formula	system	functional	remark	result
[Rh(C6H5N3)(H2O)5]³⁺(aq)	octahedral, singlet, ligand bound by 1 ring N, protonated at ring N; ligand, in any protonation state: benzotriazole	ωB97M-V/SMD//B3LYP-D4 with no outer waters	-	Wiberg bond index (WBI) for Rh–N(ligand ring) 0.50; lowest Rh–H2O bond order (Wiberg) 0.29; max. WBI(Rh–OH2) 0.37
reaction HfCp2Cl2* → Hf(cyclo[CCHCHCHCH])CpCl2* + H* on Si-terminated HfSi(210) (axes b < c < a)	-	RPBE//rev-vdW-DF2	this method puts whole depositions too far uphill; an adsorbate's ring lies on the surface, and has nearly left its metal	ΔEr (each adsorbed species calculated separately) 0.36 eV